First-principles data

Ga7AsSb6 (space group Cm, no. 8), Sb-site P (site 3 of 6), substituted fraction x = 1/18
functional: r2SCAN
substitution energy E_sub: -0.3 eV

alpha-trisilicon tetranitride (space group P31c, no. 159), N-site C (site 2 of 4), substituted fraction x = 1/16
functional: r2SCAN
remark: doubtful: it includes the strain energy of another functional's geometry
substitution energy E_sub: 3.5 eV

PbSiC2 (space group P-4m2, no. 115), Si-site In, substituted fraction x = 1/8
functional: PBE+D3(BJ)
remark: doubtful: it includes the strain energy of another functional's geometry
substitution energy E_sub: 2.4 eV

CuPt-ordered In2AsSb (space group R3m, no. 160), Sb-site Si, substituted fraction x = 1/7
functional: PBE
substitution energy E_sub: 1.0 eV

Al6P5N (space group P31m, no. 157), P-site S (site 1 of 2), substituted fraction x = 1/15
functional: PBEsol
remark: doubtful
substitution energy E_sub: -0.2 eV

Ga5AlN3P3 (space group P3m1, no. 156), N-site C (next to 4 Ga), substituted fraction x = 1/12
functional: r²SCAN+rVV10
substitution energy E_sub: 1.3 eV

Cd2MgZnS3Te (space group Pm, no. 6), Cd-site In (next to 3 S and 1 Te), substituted fraction x = 1/8
functional: LDA
remark: doubtful: it includes the strain energy of another functional's geometry
substitution energy E_sub: 0.9 eV

InAlN2 (space group R3m, no. 160), In-site Zn, substituted fraction x = 1/7
functional: r2SCAN
substitution energy E_sub: 0.9 eV

Re2Al (space group I4/mmm, no. 139), Re-site Mn, substituted fraction x = 1/18
functional: LDA
remark: doubtful: it includes the strain energy of another functional's geometry
substitution energy E_sub: 0.2 eV

Mo4SSeTe6 (space group Pm, no. 6), Mo-site In (site 1 of 4), substituted fraction x = 1/8
functional: LDA
remark: doubtful: it includes the strain energy of another functional's geometry
substitution energy E_sub: 2.3 eV

Janus PtSSe (space group P3m1, no. 156), S-site Cl, substituted fraction x = 1/9
functional: PBE+D3(BJ)
substitution energy E_sub: 0.6 eV

BaTaO3 (space group Pm-3m), Ca substituting for Ba, 1 in 8
functional: PET-OMAD-S (machine-learned potential)
substitution energy E_sub: 0.6 eV

galena (lead monosulfide) (space group Fm-3m, no. 225), S-site Se, substituted fraction x = 1/16
functional: rev-vdW-DF2
substitution energy E_sub: 0.3 eV

CoNiSi4 (space group P4/nmm), As substituting for Si (next to 4 Co), 1 in 32
functional: MACE-MPA-0 (machine-learned potential)
substitution energy E_sub: 0.9 eV

W2AuAl5 (space group P4/mmm, no. 123), Au-site Li, substituted fraction x = 1/4
functional: PBE
substitution energy E_sub: -0.5 eV

Ge4P2BrCl, S substituting for Cl in a sheet, 1 in 4
functional: MACE-MPA-0 (machine-learned potential)
substitution energy E_sub: 0.7 eV